{"formula": "SC16 gallium monoarsenide", "sg": "Pa3̄, No. 205", "xc": "PBEsol", "Vickers hardness predicted by an empirical model [GPa]": 6.666, "vL (polycrystal) [km/s]": 4.690, "isotropic aggregate VS [km/s]": 2.765, "θD^el [K]": 331.7, "measured": "GaAs (F-43m): longitudinal speed of sound 5.24 km/s, transverse speed of sound 3.35 km/s (single crystal, 300 K, piezoelectrically active shear mode), Debye temperature 360 K (300 K); GaAs (zinc blende, F-43m): microindentation hardness 721 kgf/mm² (20 g load, PMT-3 microhardness tester)"}
{"formula": "cubic diamond (carbon)", "xc": "PET-OMat-S (machine-learned potential)", "Vickers hardness predicted by an empirical model [GPa]": 74.47, "vL (polycrystal) [km/s]": 17.59, "isotropic aggregate VS [km/s]": 11.88, "θD^el [K]": 2160, "measured": "Knoop hardness 7000 kgf/mm² (diamond, 298 K), longitudinal speed of sound 18200 m/s (diamond, natural diamond), transverse speed of sound 12.3 km/s (diamond, derived from measured elastic constants), Debye temperature 1860 K (diamond, approximate value)"}
{"formula": "B₄As₃N", "sg": "P4̄3m, No. 215", "xc": "PBEsol", "Vickers hardness predicted by an empirical model [GPa]": 22.36, "vL (polycrystal) [km/s]": 8.460, "isotropic aggregate VS [km/s]": 5.375, "θD^el [K]": 781.4}
{"formula": "SC16 aluminium arsenide", "xc": "GFN1-xTB (tight binding)", "Vickers hardness predicted by an empirical model [GPa]": 5.359, "vL (polycrystal) [km/s]": 5.118, "isotropic aggregate VS [km/s]": 2.851, "θD^el [K]": 351.9, "measured": "AlAs (F-43m): longitudinal speed of sound 5.7 km/s (approximate, derived from GaAs/AlAs superlattice line frequencies with elastic model, along growth axis, Raman folded acoustic phonons); AlAs (cubic, F-43m): Debye temperature 417 K (300 K); AlAs (sphalerite, F-43m): microindentation hardness 5 GPa (50 g load)"}